| compound | case | method | remark | E_opt (vertical), electron photoionization to the conduction band from charge -1 [eV] | vertical emission energy for radiative hole capture at charge state -1 [eV] |
|---|---|---|---|---|---|
| low quartz (SiO2) | O-site vacancy next to S replacing O, net spin moment: 0 μB for charge 0, 1 μB for charge -1 | HISS | the same atoms are lower as another defect; such values missed their lab check | 2.36 | 6.62 |